First-principles data

NbMoPt2Al4 (Pmm2), neutral Pt vacancy (next to 6 Al, 2 Mo, 2 Nb and 2 Pt), 32-atom cell, from the pure elements
functional: hybrid DFT (HSE06)
remark: doubtful: it includes the strain energy of another functional's geometry
ΔEf: 1.47 eV

Ir2Zr12TeSe3 (P-6, no. 174)
functional: DFT (r2SCAN)
formation energy per atom: -0.88 eV atom⁻¹

strontium tantalum fluoride (SrTaF7) (P21/m, no. 11), (0 1 0) surface, 3.6 Å thick
functional: HSE12s
remark: doubtful: it includes the strain energy of another functional's geometry
surface energy per unit area: 0.32 J/m^2

calcium copper germanide (Ca2Cu3Ge) (P63/mmc, no. 194), substitutional gallium impurity at the germanium site, sublattice concentration 1/6
functional: DFT (r2SCAN)
lattice parameter along the a axis: 5.334 Å
c lattice constant: 8.487 Å
average bond length at the dopant site (6 nearest neighbors): 2.603 Å
atomic volume change ΔΩ/Ω0: 0.233 %

rubidium sodium lanthanum fluoride (Rb2NaLaF6) (I4/m, no. 87)
functional: HISS
electron effective mass: 0.52 m_e

Hf8C4N3 (C2/m, no. 12), substitutional titanium impurity at the hafnium site (next to 4 C and 1 N), sublattice concentration 1/16
functional: DFT (r2SCAN)
substitution energy E_sub: 0.19 eV

strontium magnesium palladium silicide (SrMgPdSi2) (I-4m2, no. 119)
functional: r2SCAN+rVV10
density of states N(E) averaged over approximately EF ± 0.4 eV: 0.324 states/eV per atom

K2H6SnO6 (R-3, no. 148), neutral hydrogen vacancy, supercell size: 60 atoms
functional: DFT (r2SCAN)
net spin magnetisation per cell: 1 μB
highest spin magnetic moment among all atomic sites: 0.792 μB

Al3AsP2 (Cc, no. 9)
functional: DFT-LDA
formation energy per atom: -0.59 eV atom⁻¹

intermetallic Rh7Ga (Fm-3m, no. 225), neutral boron interstitial, gallium-rich, 32 atoms/cell
functional: DFT (PBEsol)
remark: doubtful
ΔEf: 0.35 eV

intermetallic Pt2CuAl (P4/mmm, no. 123), substitutional nickel impurity at the copper site, sublattice concentration 1/8
functional: DFT (PBEsol)
density of states N(E) averaged over approximately EF ± 0.4 eV: 0.313 states/eV per atom

intermetallic SrAu2AgZn2(10-10) surface (P-3m1, no. 164), 3.9 Å thick
functional: MS-B86bl
theoretical energy band gap: 0.00 eV